Simulation summary

Within r2SCAN-D4/SMD//B3LYP-D4 with 12 explicit outer waters, [Ti(H2O)6]³⁺(aq) + NH2OH(aq) ⇌ [Ti(NH2OH)(H2O)5]³⁺(aq) + H2O (ligand, in any protonation state: hydroxylamine) (remark: the same calculation in ωB97M-V/SMD missed its lab check; the method's mean absolute error on like measurements is 2.9 log units) is found to have a log10 of the binding constant at 25 °C of 4.5. the aqueous equilibrium [Sc(H2O)7]³⁺ + C6H4O2²⁻ ⇌ [Sc(C6H4O2)(H2O)4]⁺ + 3 H2O (ligand, in any protonation state: catecholate) was studied in r2SCAN-D4/SMD//B3LYP-D4 with 12 explicit outer waters (remark: the same calculation in ωB97M-V/SMD missed its lab check; the method's mean absolute error on like measurements is 2.9 log units), where its log10 of the binding constant at 25 °C equals 20.0. Within LC-ωPBE-D3(BJ)/SMD//B3LYP-D4 with no outer waters, ligand substitution in water (C2H6O7P2²⁻ + [V(H2O)6]³⁺ ⇌ [V(C2H6O7P2)(H2O)4]⁺ + 2 H2O) (ligand, in any protonation state: 1-hydroxyethane-1,1-diphosphonate) (remark: the same calculation in ωB97M-V/SMD missed its lab check; the method's mean absolute error on like measurements is 10.4 log units) is found to have a log10 of the binding constant at 25 °C of 26.3. Within LC-ωPBE-D3(BJ)/SMD//B3LYP-D4 with no outer waters, the aqueous equilibrium [Cd(C2H4NO2)(H2O)4]⁺ + C2H4NO2⁻ ⇌ [Cd(C2H4NO2)2(H2O)2] + 2 H2O (ligand, in any protonation state: glycinate) (remark: the same calculation in ωB97M-V/SMD missed its lab check; the method's mean absolute error on like measurements is 10.4 log units) is found to have a log10 of the binding constant at 25 °C of 11.1. Within r2SCAN-D4/SMD//B3LYP-D4 with 12 explicit outer waters, the aqueous equilibrium [SnCl2(H2O)] + Cl⁻ ⇌ [SnCl3]⁻ + H2O (remark: the same calculation in ωB97M-V/SMD missed its lab check; the method's mean absolute error on like measurements is 2.9 log units) is found to have a log10 of the binding constant at 25 °C of -1.7.